TiZrLaKO6 in P2/m | GGA-PBE | d_min(Zr–first shell) 2.033 Å | longest Zr bond length in the first coordination shell 2.122 Å
ZrPt3Si3Ge in Pm | GGA-PBEsol | d_min(Zr–first shell) 2.635 Å | longest Zr bond length in the first coordination shell 3.348 Å
Sn3ZrS6Te2 in Cm | GGA-PBE | d_min(Zr–first shell) 2.520 Å | longest Zr bond length in the first coordination shell 2.588 Å
ZrGeSi2O8 in C2 | GGA-PBEsol | d_min(Zr–first shell) 1.940 Å | longest Zr bond length in the first coordination shell 1.942 Å
zirconium sulfide (ZrS2) in P21/c | GGA-PBEsol | d_min(Zr–first shell) 2.477 Å | longest Zr bond length in the first coordination shell 2.658 Å
hafnium zirconium nitride (HfZr2N3) in P21/m | GGA-PBE | d_min(Zr–first shell) 2.289 Å | longest Zr bond length in the first coordination shell 2.321 Å
Hf5ZrN6 in C2/m | GGA-PBEsol | d_min(Zr–first shell) 2.285 Å | longest Zr bond length in the first coordination shell 2.288 Å
Mo2Ti2ZrHfN6 in Pm | r²SCAN | d_min(Zr–first shell) 2.177 Å | longest Zr bond length in the first coordination shell 2.256 Å
ZrPt3Se8 in P2/m | PBE+D3(BJ) | d_min(Zr–first shell) 2.686 Å | longest Zr bond length in the first coordination shell 2.694 Å
ordered Zr0.5Ti0.5Si in P21/m | GGA-PBEsol | d_min(Zr–first shell) 2.657 Å | longest Zr bond length in the first coordination shell 2.827 Å
ZrTa4C5 in C2/m | r²SCAN | d_min(Zr–first shell) 2.294 Å | longest Zr bond length in the first coordination shell 2.303 Å
Zr2As3PS12 in Pm | GGA-PBE | d_min(Zr–first shell) 2.590 Å | longest Zr bond length in the first coordination shell 2.924 Å